First-principles data

r2SCAN+rVV10 predicts that γ-CuBr [F-43m] has an isotropic shear modulus of 10.5 GPa, an isotropic Young's modulus of 29.6 GPa, an isotropic Poisson's ratio of 0.408, an elastic constant C11 of 61.0 GPa, an elastic constant C12 of 49.7 GPa and an elastic constant C13 of 49.7 GPa. Measurements on it find a C11 of 43.5 GPa and a C12 of 34.9 GPa.